* Ag2O3(010) (Fdd2) covered by InP(110) (F-43m): r²SCAN+rVV10 work of interfacial separation 5.26 J/m2, minimum atom–atom distance between film and substrate 1.51 angstrom, interface dipole -0.949 eV
* SrMnO3(110) (Pm-3m) covered by MgF2(100) (P42/mnm): r²SCAN+rVV10 work of interfacial separation 1.61 J/m2, minimum atom–atom distance between film and substrate 1.96 angstrom, interface dipole 1.06 eV
* I4/mcm W5Si3(101) on Pna21 MgSiN2(010): r²SCAN+rVV10 (remark: this method failed a lab check: work of separation) work of interfacial separation 2.81 J/m2
* InSe(0001) (R3m) covered by LaAsTe(100) (Pnma): r²SCAN+rVV10 work of interfacial separation 0.518 J/m2, minimum atom–atom distance between film and substrate 3.21 angstrom, interface dipole -1.88 eV
* Ti(0001) (P63/mmc) covered by Cd(0001) (P63/mmc): r²SCAN+rVV10 work of interfacial separation 2.68 J/m2, minimum atom–atom distance between film and substrate 3.00 angstrom, contact potential Vc -0.768 eV
* Ir(111) deposited on baddeleyite-structured ZrO2(−111): r²SCAN+rVV10 (remark: this method failed a lab check: a work of adhesion's change between two substrates) work of separation (WoS) 1.45 J/m2, metal–substrate work of adhesion Wa (not exceeding 2σ_metal) 1.45 J/m2, equilibrium contact angle 120 degrees
* KCl(100) (Fm-3m) covered by Ga3PO7(11-20) (R3m): r²SCAN+rVV10 work of interfacial separation 0.928 J/m2, minimum atom–atom distance between film and substrate 2.35 angstrom, interface dipole 2.32 eV
* P63/mmc V2AlC(0001) on I-42m Zr3GeO8(101): r²SCAN+rVV10 (remark: this method failed a lab check: work of separation) work of interfacial separation 2.62 J/m2
* Nb21S8(110) (I4/m) covered by Na(110) (Im-3m): r²SCAN+rVV10 work of interfacial separation 1.20 J/m2, minimum atom–atom distance between film and substrate 3.03 angstrom, contact potential Vc -0.673 eV
* BN(111)B (F-43m) covered by Ti3O(0001) (P-31c): r²SCAN+rVV10 (remark: this method failed a lab check: work of separation) work of interfacial separation 4.56 J/m2
* Y2O3(110) (Ia-3) covered by YMg(110) (Pm-3m): r²SCAN+rVV10 (remark: this method failed a lab check: work of separation) work of interfacial separation 1.92 J/m2
* K2HgO2(110) (I4/mmm) covered by Sb2TeSe2(0001) (R3m): r²SCAN+rVV10 work of interfacial separation 0.276 J/m2, minimum atom–atom distance between film and substrate 3.43 angstrom